Simulation summary

SCAN+rVV10 gives NbOI2 (C2/m) (remark: doubtful) an electron effective mass m* of 0.94 m_e.